Simulation summary

orthorhombic Sm(OH)2Cl (Pnma) was studied in r²SCAN, where its effective electron mass in the b direction equals 0.96 m_0, its electron effective mass along a equals 1.0 m_0 and its electron effective mass along c equals 1.3 m_0.